Simulation summary

Crystal	Symmetry	Theory	Calculated widest gap near the Fermi level [eV]	Calculated gap between filled and empty levels [eV]
tetragonal SnZnCu2S4	I-42m, No. 121	HSE03	0.997	0.997